Simulation summary

reaction Si2H6* + Cl* → SiH3SiH2* + HCl* on Co/Si-terminated CoSi(100) precovered with 8.5 Cl per nm², 1.17 nm² cell | r²SCAN+rVV10//rev-vdW-DF2 (remark: the same calculation in rev-vdW-DF2 missed its lab check on clean surfaces' barriers; the surface itself rearranges; the layer rearranges into a higher form than its reference, and a lower one may exist; the slab's lower magnetic state isn't used) | Ea of the reverse step, with the products adsorbed apart as the reference 1.56 eV